formula; symmetry; system; theory; remark; result
B4N3As; Imm2; fixed B4N3P cell; LDA; -; density of states within about 0.2 eV of the Fermi energy 0.048 states/eV per atom
K2Al3Ga3; R3m; -; r2SCAN; doubtful: it includes the strain energy of another functional's geometry; formation enthalpy 0.36 eV/atom
silver indium oxide (AgInO2); P3m1; -; PBEsol; -; "density of states within about 0.2 eV of the Fermi energy 0.404 states/eV per atom; ⟨v_F⟩ 1.318 10⁵ m/s"
Si5Ge3; P-43m; at 0.5 GPa; PBEsol; -; calculated minimum direct energy gap 0.368 eV
ordered In0.5Ga0.5Se; R3m; -; PBE+D3(BJ); -; volume per atom 26.6 Å^3/atom
SrHgPI; Pmm2; -; PBE; -; θ_D from elastic constants 157.5 K
Sr2LaNbO6; P4/mmm; -; MACE-MPA-0 (machine-learned potential); without LO-TO splitting; highest phonon wavenumber at q = 0 (without LO–TO splitting) 741 cm^-1
TiMo2ReTe8; Pmm2; -; r2SCAN; doubtful: it includes the strain energy of another functional's geometry; formation enthalpy -0.34 eV/atom